Calculated properties

1. SiGe:Sb (F-43m, N_Sb = 7.3×10²⁰ cm⁻³, 3.12% of Si sites), ordered alloy, neutral dopants in a periodic supercell, undoped r2SCAN lattice parameters, without SOC: HSE06 on r2SCAN geometries (remark: this method missed its lab check) computed change in the band gap on doping (between the host-like band edges) -0.033 eV
2. 2H polytype of MoSe2 (P63/mmc) with vanadium replacing 12.5% of the molybdenum (2.0×10²¹ dopant atoms per cm³), bulk layered material, ordered neutral dopants, lattice constants fixed at pristine r2SCAN+rVV10 values, SOC neglected: r2SCAN on r2SCAN+rVV10 geometries (remark: the same calculation in HSE06 missed its lab check) computed change in the band gap on doping (between the host-like band edges) -0.115 eV
3. zinc-blende SiC (3C, F-43m) with 3.7% P substitution on the Si sublattice (1.8×10²¹ dopants/cm³), periodically repeated neutral dopants, lattice constants fixed at the undoped r2SCAN values, no SOC: LAK on r2SCAN geometries (remark: the same calculation in HSE06 missed its lab check) computed change in the band gap on doping (between the host-like band edges) -0.066 eV